At the r²SCAN+rVV10 level, VSe₂I₂ (C2/m) shows a calculated minimum direct energy gap of 0.89 eV.
According to r²SCAN, the (100) surface of V8Cr (I4/mmm) has a specific surface energy of 2.45 J/m^2.
According to r²SCAN, a (101̄1)-oriented Ti₁₁B₂₄As surface (R3̄m) has a specific surface energy of 2.58 J/m^2.
At the r²SCAN level, the (021) surface of MoCr2C (Cmcm) (no spin) shows a specific surface energy of 3.14 J/m^2.
According to r²SCAN, a (0001)-oriented Pt₂AuIn₄ surface (R3̄m) (remark: on (0001), next to In and Pt) has a r²SCAN co-adsorption energy of adjacent H₂ fragments of 0.07 eV.
At the r²SCAN level, Fe₆Al₂B (P6̄2m) shows an elongation of the equilibrium crystal shape of 1.118, a flatness of the equilibrium crystal shape of 1, an area fraction of the dominant facet family in the Wulff shape of 31 %, a ⟨γ⟩_Wulff of 2.21 J/m^2, a ΔE_f (5 nm particle) of 0.028 eV/atom and a Wadell sphericity of the Wulff polyhedron of 0.97.
According to r²SCAN, Cu3SiSe4 (I-42m) has a magnetic moment per atom of 0.00 Bohr magnetons per atom.
At the r²SCAN level, a (001)-oriented ReAl surface (P4/nmm) shows a specific surface energy of 1.86 J/m^2.